DFT results

orthorhombic Y4Ni3Si (Pmm2, orthorhombic); DFT (r2SCAN); Drude plasma energy ħΩ_p: 2.89 eV; root-mean-square Fermi velocity: 3.11 ×10⁵ m/s; ρλ: 21.0 ×10⁻¹⁶ Ω m²; minimum plasma frequency: 1.66 eV; largest intraband plasma frequency: 3.46 eV; ρλ along the most favorable axis: 16.0 ×10⁻¹⁶ Ω m²